First-principles data

| crystal | system | method | remark | result |
|---|---|---|---|---|
| dried amorphous SiO2, with strained, exposed Si and 1.4 free OH per nm² | surface Si atom (bonded to 4 O; 1.1 Å below the surface's top heavy atom; one of 8 alike) | r2SCAN ΔSCF on r2SCAN+rVV10 geometries | its lab check passed, but had no case like this; one small patch, and a learned potential made the glass; the surface is metastable, as it has a lower form | Si 2p3/2 BE (vs. E_vac, one-point calibration to experiment) 109.34 eV; Si 2p3/2 core-level shift with respect to the substrate line 0.53 eV; initial-state contribution to the substrate-referenced silicon 2p3/2 binding-energy shift 0.42 eV; ΔBE_final(Si 2p3/2) vs. substrate peak 0.11 eV |
| Si(100)-(2×1):F with F–Si–Si–F dimers | surface Si atom (bonded to F and 3 Si, and to N of the adsorbate; 1.2 Å below the adsorbate-free surface's top heavy atom) beside intact adsorbed pyridine, coverage 0.85 × 10¹⁴ cm⁻² | HSE06 ΔSCF on r2SCAN+rVV10 geometries | at best metastable, as a reacted form is lower | Si 2p3/2 binding energy (referenced to the vacuum level of the adsorbate-free surface, calibrated to one measured line) 107.20 eV; Si 2p3/2 core-level shift with respect to the substrate line 1.48 eV |